Simulation summary

ordered Hf0.5Zr0.5Se2 [P2/m, #10]; r2SCAN+rVV10; enthalpy of formation: -1.6 eV atom⁻¹
CsSmMnSe3 [Cmcm]; r2SCAN linear response, Monte Carlo; Néel temperature from linear-response theory: 87 K
Cu3La4MoO12 [R3m, #160]; DFT-r2SCAN (remark: the magnetic order is undecided); net magnetization: 0.1 Bohr magnetons per atom
Hf2Ni7Si5 [I4/mmm, #139]; DFT-r2SCAN; enthalpy of formation: -0.7 eV atom⁻¹
BCuPt3 [P-62m, #189]; DFT-r2SCAN; cell volume per atom: 14 Å³/atom
As4Na4Ra2Sn [P63cm, #185]; r2SCAN+rVV10; density: 4.64 g/cm3; energy above the lowest-energy combination of other phases: 41 meV per atom; E_coh: 2.88 eV atom⁻¹; N(E_F): 0.00 per eV per atom
Li2BaHfGe2O8 [P-3]; DFT-HSE06; net magnetization: 0.0 Bohr magnetons per atom
Na2O13Re2W2 [I4/mmm, #139]; DFT-r2SCAN; computed E_gap: 0.0 eV